First-principles data

Mn3Fe3Ga2 intermetallic in #38 | DFT (PBEsol) | length of lattice vector a: 4.084 angstrom | b: 5.059 angstrom | c lattice constant: 8.832 angstrom | crystallographic density Dx: 8.587 g/cm^3 | avg. NN distance rNN: 2.452 angstrom | shortest Mn–neighbor distance in the first coordination shell: 2.417 angstrom
Ti2SiGe in #12 | PET-OMAD-S (machine-learned potential) | incompressibility: 127 GPa
lead cadmium selenide PbCd3Se4 in #8, biaxially strained by +2.4% in the (100) plane | PW91 (remark: doubtful: the k-points may have missed a band edge, or a crossing of bands) | me*: 0.28 m₀
hafnium tantalum carbide HfTaC2 in #123, external pressure of 20 GPa | PET-OMAD-S (machine-learned potential) (remark: without LO-TO splitting) | highest-frequency Γ mode without LO–TO splitting: 697 cm-1
Sn2Pb2SSe3 in #6, external pressure of 2 GPa | SCAN | computed min. direct gap: 0.937 eV
Ta2N in P-31m, -1.2% uniaxial strain along [0001] | DFT (PBE) | DOS within ~0.2 eV of EF: 0.351 states/eV per atom | σ_uniaxial (tensile > 0): -4.009 GPa
Al2PAs in #160, biaxially strained by +1.2% in the (0001) plane | DFT (PBEsol) | minimum optical phonon frequency ω_min at the Γ point (imaginary modes negative): 86.30 cm-1 | average high-frequency dielectric constant: 8.974
Zn4SSe2Te in Pmm2, +2% uniaxial strain along [100], other dimensions held | GLLB-SC | computed min. direct gap: 1.862 eV